Computed values

compound	system	functional	remark	long-range migration barrier from the deepest site (charge +1) [eV]
interstitial H in a-InGaZnO4 cooled at a rate of 3 K ps⁻¹	168-atom supercell, sample 6	HISS	a learned potential made the glass; the activation energy is too high, to judge by measurements	1.83